Calculated properties

1. amorphous In-Ga-Zn oxide (In:Ga:Zn = 3:2:1), O atom (bonded to 4 In at 2.12 to 2.31 Å), defect-free, quenched sample 7: r²SCAN (remark: such values missed their lab check; a learned potential made the glass) ¹⁷O C_Q -1.90 MHz, electric field gradient asymmetry parameter 0.88
2. amorphous Hf0.5Zr0.5O2 on amorphous SiO2, Hf atom (bonded to 6 O at 2.02 to 2.22 Å and 1 H at 2.20 Å; bonded to the added H; 3.4 Å into the amorphous Hf0.5Zr0.5O2 from the interface) at interstitial H (charge -2; spin moment 1 μB; 4.5 Å into the amorphous Hf0.5Zr0.5O2 from the interface) in a stack: HSE06 ΔSCF (remark: atoms' shifts narrowly missed their lab check; one small model of the interface; the mean of any spin-split line; includes a wider rearrangement of the stack; includes a move of the unpaired electrons, which photoemission may not show; the frozen core made Hf's shifts 21% too large in test molecules) ΔBE(Hf 4f) vs. the interior mean of defect-free amorphous Hf₀.₅Zr₀.₅O₂ -1.16 eV
3. β-gallium oxide [C2/m, no. 12], Rh_Ga center, charge +2, spin 1, on the Ga site with 6 O at a mean 2.00 Å, about Cs symmetry, nucleus: O with 1 Rh at 1.91 Å and 2 Ga at 1.91 Å, 1.91 Å from the atom with the most spin: HSE06 (remark: the sign means little, as η is near 1) ¹⁷O CQ 5.03 MHz, asymmetry parameter η 0.91
4. thermal ALD of Ti₅Si₃ on Si/Ti-terminated Ti₅Si₃(0001) using TiCl₄, SiH₄ and H₂ in sequence, doses: 10 Pa for 2 s then 100 Pa for 10 s then 100 Pa for 10 s, with 5 s purges: a mean-field microkinetic model on r²SCAN+rVV10//rev-vdW-DF2 (worse than guessing on published processes) (remark: this model missed its lab check; some by-products' volatility is assumed; no growth of Ti5Si3, with solid TiH2 favoured; that may be false, as this functional puts deposition too far uphill) net areal density of Si atoms added per cycle at 100 °C 0.00 atoms/nm², net areal density of Ti atoms added per cycle at 100 °C 0.00 atoms/nm²
5. N on O's site in amorphous In-Zn oxide (In:Zn = 1:2), Fermi level at the conduction band minimum, against ½N2 and ½O2: DD-PBE0 (remark: a learned potential made the glass; not checked against measurements, and a related check on crystals missed) standard deviation of the site-dependent formation energy for the charge state q = +1 0.43 eV
6. β-Si₃N₄(0001) with 6.0 NH₂/nm² and 6.0 NH/nm², band of the N-C stretch of CH3 bonded to N (mixed with the N-C stretch of CH2 bonded to C and N; C-C stretch of CH3 bonded to C; the highest in wavenumber of 3 such; one mode per cell) at the reacting site after the step N-H* + Hf(NEtMe)4 → N-Hf(NEtMe)3* + HNEtMe, cell area 1.5 nm²: rev-vdW-DF2 (remark: such values missed their lab check in r2SCAN+rVV10; the product may have lower forms) harmonic vibrational frequency 1104 cm⁻¹
7. transition state of the gas-phase oxidative addition Ir(EtCp)(CO) + CH3CH2I → Ir(C2H5)(EtCp)I(CO), singlet reaction channel: ωB97X-D3(BJ) imaginary-mode wavenumber (magnitude) 471 cm⁻¹, Σq_Hirshfeld (atoms of reactant 1) -0.11 e
8. monoclinic IGZO [P2/m, no. 10], Hf_In–V_Ga center, cation-ordered model, 6-fold O-coordinated In site, mean neighbour distance 2.19 Å, spin moment 1 μB at charge -1 and 0 μB at charge -2: HSE06 (remark: the carrier changes its orbital on the way; such barriers missed their lab check, and real ones can be far lower) electron capture barrier Eb (classical, CCD, initial charge state q = -1) 0.02 eV, Marcus barrier for conduction-band electron capture by the -1 charge state 0.06 eV, hole capture barrier from Marcus theory (initial charge state -2) 0.02 eV
9. clean Mo(110), gain peak (mostly the symmetric C-H stretch of CH3 bonded to Si) in the infrared difference spectrum (after less before, reacting groups only, field normal to the surface, 20 cm-1 line width) of the step SiHMe3 → SiMe3* + H*, cell area 1.1 nm²: r²SCAN+rVV10 (remark: such values missed their lab check in r2SCAN+rVV10; the product may have lower forms) harmonic vibrational frequency 2994 cm⁻¹
10. wurtzite-structure Zn₀.₆₇Mg₀.₃₃O with 12.5% cation-site occupancy by scandium and 6.25% charge-compensating metal-site vacancies, σ = 0, single SQS configuration, Zn₂₃Mg₁₆Sc₆O₄₈: PBEsol (remark: the same calculation in HSE06 missed its lab check) calculated electronic band gap (counting any defect levels) 1.39 eV
11. amorphous Ga-Zn oxide (Ga:Zn = 5:1), O atom (bonded to 3 Ga at 1.82 to 2.01 Å), defect-free, quenched sample 7: r²SCAN (remark: such values missed their lab check; a learned potential made the glass) ¹⁷O C_Q 5.10 MHz, electric field gradient asymmetry parameter 0.76
12. monoclinic HfO2 [P21/c], Si on Hf's site next to interstitial Li, charge 0, spin 1/2, about C1 symmetry, nucleus: Si with 3 O at 1.64 to 1.67 Å and 1 Li at 2.36 Å, part of the defect and with the most spin: PBEsol on HSE06 geometries (remark: this charge is never the stable one; the isotropic part lacks core polarization) ²⁹Si Fermi contact term -1230 MHz, axial component b of the ²⁹Si hyperfine tensor (A∥ = a + 2b) -56.1 MHz
13. Al(dmap)(CH3)2 adsorbed on Al/Cu-terminated θ-CuAl2(101), dmap: 1-dimethylamino-2-propoxide: rev-vdW-DF2 maximum C-N bond length within the adsorbate 1.49 Å
14. bixbyite indium oxide [Ia3̄, no. 206], W_In–V_In center, charge +1, spin 1/2, on the In site with 6 O at a mean 2.18 Å and the In site with 6 O at a mean 2.19 Å, about C1 symmetry, nucleus: In with 6 O at 2.07 to 2.30 Å, 2.3 Å from the atom with the most spin: PBEsol on HSE06 geometries (remark: this charge is never the stable one) quadrupolar coupling constant CQ of ¹¹⁵In 89.3 MHz, spin-up minus spin-down electron count in the atom's Voronoi cell -0.005 electrons
15. a-GaZnO (Ga:Zn = 1:5), Zn atom (bonded to 4 O; 2.99 Å from the defect) at an O vacancy (charge +2; the missing O was bonded to 1 Ga and 2 Zn; nearest metals Zn at 2.0 Å, Zn at 2.7 Å, Ga at 2.7 Å, Zn at 2.8 Å and Zn at 3.0 Å): HSE06 on r²SCAN geometries (remark: such values missed their lab check; a learned potential made the glass; includes a lasting rearrangement of the glass; the sign means little, as η is near 1) ⁶⁷Zn quadrupole coupling constant (C_Q) -11.4 MHz
16. hydroxyl-covered (0001) face of alpha-Al₂O₃ bearing 15.3 bridged OH groups per square nanometre, O atom (bonded to C and Al; accepting an H bond from O; one of 3 alike) of intact adsorbed Al(OiPr)3, adsorption density 0.73 nm⁻²: PBEsol ΔSCF on r²SCAN+rVV10 geometries (remark: not checked against measurements) core-level O 1s binding-energy shift (relative to O bonded to C and Al in gaseous Al(OiPr)3) -1.34 eV
17. clean Ta(110), Si atom (in SiH; bonded to H, and to 4 Ta of the surface) of the adsorbed product of the step SiH3* → SiH2* + H* (earlier: SiH4 dissociates at its bond to H), adsorption density 0.81 nm⁻²: r²SCAN+rVV10 (remark: the product may have lower forms) interatomic distance between bonded Si and H atoms 1.49 Å, closest Si–Ta contact distance to the surface 2.50 Å, longest adsorbate–surface Si–Ta bond 3.00 Å, height z (z = 0 at the top heavy atom of the adsorbate-free surface) 1.8 Å
18. α-PdCl₂(110), reaction Pd* + 2 Cl* + 2 HBr(g) → Pd vacancy + PdBr2(g) + 2 HCl(g) at a top Pd atom (originally bonded to 4 Cl), 1.55 nm² surface cell: RPBE//r²SCAN+rVV10 (remark: r2SCAN+rVV10 missed its lab check on which materials etch; another spin state is close in energy) overall reaction energy per removed atom 1.76 eV
19. oxidation of the Si–Si bond in the silicon cluster model SiH(SiH₃)(OH)-SiH₃ by ClO⁻ in aqueous solution, single-step oxidation in 1 M etchant, 3 extra water molecules treated explicitly: DLPNO-CCSD(T)/CBS//B3LYP-D4 plus ωB97M-V/SMD solvation (remark: this method missed its lab check) complexation free energy at 25 °C (reactant complex minus separated reactants) 15.5 kJ mol⁻¹, Gibbs energy of the transition state relative to the separated reactants (2 Si-O bonds form, Si-Si breaks and O-Cl breaks, 25 °C) 42.7 kJ/mol, Gibbs free energy of the product complex relative to the separated reactants at 25 °C -490.1 kJ mol⁻¹
20. HfO₂/SiO₂/Si(110), Hf atom (bonded to 5 O at 1.87 to 2.10 Å; 3.6 Å from the defect's centre; 4.0 Å into the amorphous HfO2 from the SiO2/HfO2 interface nearest the channel's lower face) at interstitial H (charge +1; 2.4 Å into the amorphous HfO2 from the SiO2/HfO2 interface nearest the channel's lower face) in a stack: PBEsol ΔSCF on HSE06 geometries (remark: atoms' shifts narrowly missed their lab check; one small model of the interface; a final state kept from drawing electrons into an empty level; the frozen core made Hf's shifts 21% too large in test molecules) ΔBE(Hf 4f) vs. the interior mean of defect-free amorphous HfO₂ -0.29 eV, initial-state (IS) core-level shift ΔEIS of Hf 4f, with the mean binding energy inside the defect-free amorphous HfO₂ taken as zero -0.38 eV, total minus initial-state Hf 4f BE shift, both measured from the mean line inside the amorphous HfO₂ with the defect absent 0.09 eV
21. Mn diffusion along the coincidence interface of Cu(111) with O-terminated α-Al₂O₃(0001), 13:4 coincidence cell, rotation angle 13.9°, Al₂O₃ strained by -4.2% and -4.2%: PBEsol (remark: the same calculation in r2SCAN missed its lab check; an idealized interface; metastable, as the host can rebuild around the defect) [1̄01] diffusion activation energy, migration plus any defect formation 1.18 eV, [12̄1] diffusion activation energy, migration plus any defect formation 1.18 eV, minimum activation energy over directions, referenced to bulk diffusion -0.85 eV, Ea,gb(min) − Ea,bulk + ΔE_seg -3.18 eV
22. lone Rh ad-atom on Au(100): RPBE (remark: the same calculation in r2SCAN+rVV10 missed its lab check on metal adatoms; the adatom is metastable, as it's lower once it enters or rearranges the surface; functionals disagree on its spin) Ead, free-atom reference (negative for exothermic adsorption) -3.280 eV
23. HZO [Pc, no. 7], F_O–W_Hf center, polar orthorhombic phase, Hf and Zr in alternate (001) planes, charge -1, spin 1, on the O site with 2 Hf and 1 Zr at a mean 2.11 Å, about C1 symmetry, nucleus: Hf with 7 O at 2.06 to 2.21 Å, 3.18 Å from the atom with the most spin: HSE06 spin-up minus spin-down electron count in the atom's Voronoi cell 0.030 electrons, d-projected spin magnetization within the atom's PAW sphere 0.024 electrons
24. bare InAs(110), etch step COF2(g) → COF (on 1 As) + F (on 1 In) (COF2 breaking its C-F bond), 1.57 nm² cell: ωB97M-V//r²SCAN+rVV10 (remark: not checked against measurements; a higher saddle may lie on the way; the path starts from an adduct; the saddle covers only a later part of the step) activation energy from the adsorbed state 0.72 eV, ETS relative to the separated reactants 0.21 eV, max_(i<j) (Ej − Ei) along the reaction path 0.72 eV